Computed values

With LDA, we obtain for V5Pd (Cmmm) a heat of formation of -0.11 eV per atom.

With PET-MAD-S 1.6+D3(BJ) (machine-learned potential), we obtain for InGa2Al3Sb6 (P3m1) an atomic volume of 29.7 Å³ per atom.

Calculations on SrMg2Ti2O7 (Imm2) (P = 4 GPa) with r2SCAN (remark: without LO-TO splitting) yield a highest-frequency Γ mode without LO–TO splitting of 805 cm⁻¹.

Calculations on Li7O2Cl3 (I4/mmm) with r2SCAN yield a lowest optical phonon frequency at Γ (imaginary shown as negative) of 104.7 cm⁻¹, an average electronic part of the relative permittivity of 2.909, a n∞ (orientational average) of 1.706 and a double refraction (ne − no) of -0.004.

With PBEsol, we obtain for Cs4AuHCl2 (P2/m) a lowest optical phonon frequency at Γ (imaginary shown as negative) of 23.87 cm⁻¹.

Calculations on Y2Lu2O (P4/mmm) with PBEsol yield a ρλ product along [001] of 12.86 10⁻¹⁶ Ω m².

With PBEsol, we obtain for Pd3S2 (R32) (remark: without LO-TO splitting) a highest-frequency Γ mode without LO–TO splitting of 298 cm⁻¹.

With mBEEF, we obtain for CaS2 (C2/c) (remark: doubtful) an effective mass of electrons of 0.38 mₑ.

With r2SCAN, we obtain for RbAuSeO2 (C2/c) a static k value of 6.4.

Calculations on BaV2PdO8 (P-3) (+2% (11-20) biaxial strain) with DD-RSH-CAM yield a calculated band gap Eg of 4.44 eV.

Calculations on Mg3STe2 (Imm2) with PBEsol yield an effective mass of electrons of 0.20 mₑ.

With r2SCAN, we obtain for ordered Hf1.25Zr0.75O (Cm) a heat of formation of -1.91 eV per atom.

With PBEsol, we obtain for LaPtSi3 (Fmm2) a DOS within ~0.4 eV of EF of 0.306 states/eV per atom.

With HSE06, we obtain for BaMg2ZnGa (I4mm) an atomic volume of 26.4 Å³ per atom.

Calculations on Cs2PdS2 (Immm) with PBEsol (remark: without LO-TO splitting) yield a highest-frequency Γ mode without LO–TO splitting of 315 cm⁻¹.

With r2SCAN+D3(BJ), we obtain for Y2Cl2IBr3 (P1) a calculated band gap Eg of 3.82 eV.

Calculations on MgTe (R-3m) (-1% uniaxial strain along [11-20]) with r2SCAN+D4 yield a strain energy per atom of 0.385 meV atom⁻¹ and an applied uniaxial stress (σ > 0 for tension) of -0.370 GPa.

Calculations on ScAgO (P4/nmm) with MACE-MPA-0 (machine-learned potential) yield an elastic stiffness coefficient c44 of 14.98 GPa, a Poisson's ratio (Hill) of 0.282, a longitudinal sound velocity vl (polycrystalline) of 3.933 km/s, a polycrystalline transverse sound velocity of 2.166 km/s and a ΘD (elastic) of 284.5 K.

With HSE06, we obtain for Ba2NiPdO6 (P-3m1) (remark: doubtful: it includes the strain energy of another functional's geometry) a formation energy referenced to the P63/mmc phases of BaNiO3 and BaPdO3 of 1.218 meV atom⁻¹.

Calculations on B19 WIr (-0.8% (001) biaxial strain) with PET-OMat-S (machine-learned potential) yield a lowest optical phonon frequency at Γ (imaginary shown as negative) of 87.45 cm⁻¹.

Calculations on TiPd2Zn (I4/mmm) with RPA@r2SCAN yield a heat of formation of -0.66 eV per atom.

With PBEsol, we obtain for BaCaRh2Ge2 (P4mm) a heat of formation of -0.73 eV per atom.

Calculations on AgCuAsO4 (I-4) with PBEsol+SOC yield a maximum local spin moment of 0.522 Bohr magnetons and a maximum magnitude of the site-projected orbital moment of 0.110 Bohr magnetons.

Calculations on KNa2Au3C6 (C2/m) with r2SCAN yield an atomic volume of 20.1 Å³ per atom.